Simulation summary

crystal & symmetry & theory & result \\
\hline
tantalum(IV) selenide & R-3m & r²SCAN+rVV10 & net spin moment 0.00 μB per atom \\
Ca4 Li1 Mg2 S8 Y1 & C2/m & DFT-r2SCAN & high-frequency dielectric constant ε$_∞$ (r2SCAN) 4.86 \\